{"formula": "amorphous In-Ga-O with In:Ga = 1:2", "case": "hydroxyl's H at interstitial H (charge +1)", "xc": "r²SCAN", "remark": "such values missed their lab check, which had only other elements; a learned potential made the glass; some sites aren't minima in HSE06; some sites include a lasting rearrangement of the glass", "size of the quadrupole coupling C_Q of ²H (mean over the 10 sites where its O is bonded to 1 In and 1 Ga) [MHz]": 0.241, "size of the quadrupole coupling C_Q of ²H (mean over the 4 sites where its O is bonded to 1 In and 2 Ga) [MHz]": 0.218}